First-principles data

HSE run on palmierite-type Sr3V2O8, V 2p3/2 core level finished: EB referred to the valence-band maximum (VBM) = 513.72 eV
HSE run on pyrochlore Sc2Si2O7 (Fd-3m), Si 2p3/2 core level finished: EB referred to the valence-band maximum (VBM) = 98.92 eV
r²SCAN run on Sr2SnMoO6 (P21/c, No. 14), Sr 3d core level, reference: strontium, in space group 225 finished: EB referred to the valence-band maximum (VBM) = 133.32 eV, chemical shift of the core level = -0.88 eV, initial-state contribution to the core-level shift = -2.02 eV, final-state contribution to the core-level shift = 1.14 eV
HSE run on BaTeF6 (Fdd2, No. 43), F 1s core level finished: EB referred to the valence-band maximum (VBM) = 680.38 eV
r²SCAN run on Ge(SeO3)2 (P21/c), Se 3d core level, reference: 2H-NbSe2, in space group 194 finished: EB referred to the valence-band maximum (VBM) = 56.62 eV, chemical shift of the core level = 3.52 eV, initial-state contribution to the core-level shift = 1.62 eV, final-state contribution to the core-level shift = 1.90 eV
HSE run on CuAl3P2Se2 (P-4m2), Se 3d5/2 core level finished: EB referred to the valence-band maximum (VBM) = 53.31 eV
r²SCAN run on M-Nb2O5, O 1s core level, reference: IrO2, in space group 136 finished: EB referred to the valence-band maximum (VBM) = 528.30 eV, chemical shift of the core level = -1.70 eV, initial-state contribution to the core-level shift = -2.94 eV, final-state contribution to the core-level shift = 1.23 eV
r²SCAN run on Mg2ZnO3 (P-3m1, No. 164), Mg 2p core level, reference: magnesium, in space group 194 finished: EB referred to the valence-band maximum (VBM) = 48.01 eV, chemical shift of the core level = -1.49 eV, initial-state contribution to the core-level shift = -3.68 eV, final-state contribution to the core-level shift = 2.19 eV
r²SCAN run on Rb2ZrF6 (P-3m1), Zr 3d core level, reference: zirconium, in space group 194 finished: EB referred to the valence-band maximum (VBM) = 179.18 eV, chemical shift of the core level = 0.38 eV, initial-state contribution to the core-level shift = -3.18 eV, final-state contribution to the core-level shift = 3.56 eV
r²SCAN run on Zn4SeS3 (P-43m), Zn 2p core level, reference: zinc, in space group 194 finished: EB referred to the valence-band maximum (VBM) = 1021.03 eV, chemical shift of the core level = -0.77 eV, initial-state contribution to the core-level shift = -1.97 eV, final-state contribution to the core-level shift = 1.20 eV
HSE run on wurtzite MgTe (P63mc), Te 3d5/2 core level finished: EB referred to the valence-band maximum (VBM) = 568.36 eV
r²SCAN run on BeP2 (C2/c, No. 15), P 2p core level, reference: CoP, in space group 62 finished: EB referred to the valence-band maximum (VBM) = 128.84 eV, chemical shift of the core level = -0.66 eV, initial-state contribution to the core-level shift = -1.37 eV, final-state contribution to the core-level shift = 0.72 eV
r²SCAN run on AgInS2 (R-3m, No. 166), Ag 3d core level, reference: silver, in space group 225 finished: EB referred to the valence-band maximum (VBM) = 367.27 eV, chemical shift of the core level = -1.03 eV, initial-state contribution to the core-level shift = -1.86 eV, final-state contribution to the core-level shift = 0.82 eV
HSE run on Bi2GeS4 (R-3m, No. 166), Ge 3d5/2 core level finished: EB referred to the valence-band maximum (VBM) = 29.19 eV
HSE run on cubic BaSnO3, Sn 3d5/2 core level finished: EB referred to the valence-band maximum (VBM) = 481.00 eV
HSE run on Pb2ZrTiO6 (I4mm, No. 107), O 1s core level finished: EB referred to the valence-band maximum (VBM) = 526.89 eV